Simulation summary

Ga2Te3 (Cc), Va(Ga)^0 defect by r2SCAN+rVV10 => change in total supercell magnetisation on introducing a vacancy 0.31 Bohr magnetons
LiAlGeTe4 (I-4), Va(Te)^0 defect by r2SCAN+rVV10 => change in total supercell magnetisation on introducing a vacancy 0.00 Bohr magnetons
CaMg2Pt (Cmcm), Va(Mg)^0 defect by DFT-r2SCAN => change in total supercell magnetisation on introducing a vacancy 0.00 Bohr magnetons
TbCoC2 (Amm2), Va(C)^0 defect by DFT-r2SCAN (remark: 4f moments left out) => change in total supercell magnetisation on introducing a vacancy 0.00 Bohr magnetons
Cr5Al2C3 (R-3m), Va(Al)^0 defect by DFT-r2SCAN => change in total supercell magnetisation on introducing a vacancy 0.45 Bohr magnetons
Ba5Ga6O14 (Cmc21), Va(O)^0 defect by DFT-r2SCAN => change in total supercell magnetisation on introducing a vacancy 0.00 Bohr magnetons
Ca3SbBr3 (Pm-3m), Va(Br)^0 defect by r2SCAN+rVV10 => change in total supercell magnetisation on introducing a vacancy 1 Bohr magnetons
rock-salt SnSe, Va(Se)^0 defect by r2SCAN+rVV10 => change in total supercell magnetisation on introducing a vacancy 0.00 Bohr magnetons
Tl3HoSe3 (P21/m), neutral Tl vacancy by r2SCAN+rVV10 (remark: 4f moments left out) => change in total supercell magnetisation on introducing a vacancy 0.00 Bohr magnetons
Y5Ti3N8 (R-3m), Va(N)^0 defect by DFT-r2SCAN => change in total supercell magnetisation on introducing a vacancy 0.00 Bohr magnetons
KAu2Cd3 (C2/m), Va(K)^0 defect by DFT-r2SCAN => change in total supercell magnetisation on introducing a vacancy 0.00 Bohr magnetons
CuAlSeS (Cc), Va(Cu)^0 defect by DFT-r2SCAN => change in total supercell magnetisation on introducing a vacancy 0.00 Bohr magnetons
orthorhombic Gd2TiO5, Va(Ti)^0 defect by r2SCAN+U => change in total supercell magnetisation on introducing a vacancy 2 Bohr magnetons
Ca2ThHf6O16 (R-3), Va(O)^0 defect by DFT-r2SCAN => change in total supercell magnetisation on introducing a vacancy 0.00 Bohr magnetons
La3Co2Al3 (C2/m), Va(Co)^0 defect by DFT-r2SCAN => change in total supercell magnetisation on introducing a vacancy 0.00 Bohr magnetons
Hg2BeTe3 (Cc), Va(Hg)^0 defect by r2SCAN+rVV10 => change in total supercell magnetisation on introducing a vacancy 0.00 Bohr magnetons
CuIn2PS2 (I-4m2), Va(Cu)^0 defect by r2SCAN+rVV10 => change in total supercell magnetisation on introducing a vacancy 0.00 Bohr magnetons
In2GeTe (I-42d), Va(Ge)^0 defect by DFT-r2SCAN => change in total supercell magnetisation on introducing a vacancy 0.00 Bohr magnetons
orthorhombic Ba2SiO4, Va(Si)^0 defect by DFT-r2SCAN => change in total supercell magnetisation on introducing a vacancy 0.00 Bohr magnetons
SrPdCd4 (Cmcm), Va(Cd)^0 defect by DFT-r2SCAN => change in total supercell magnetisation on introducing a vacancy 0.00 Bohr magnetons
KAgTe (Pnma), neutral Te vacancy by r2SCAN+rVV10 => change in total supercell magnetisation on introducing a vacancy 0.00 Bohr magnetons
Sc3Ga5O12 (Cm), Va(Ga)^0 defect by DFT-r2SCAN => change in total supercell magnetisation on introducing a vacancy 1 Bohr magnetons
scheelite SrWO4 (I41/a), neutral W vacancy by DFT-r2SCAN => change in total supercell magnetisation on introducing a vacancy 0.00 Bohr magnetons
BaNd2CoO5 (Immm), neutral O vacancy by r2SCAN+U (remark: 4f moments left out) => change in total supercell magnetisation on introducing a vacancy 0.00 Bohr magnetons